Simulation summary

At the DFT (r2SCAN) level, the VNi₁₂CuZn₂(221) surface (space group P4/mmm) shows a surface energy of 2.1 J/m2.
At the DFT-PBEsol level, the (023) surface of karrooite (MgTi2O5) (space group Cmcm) shows a surface energy of 0.8 J/m2.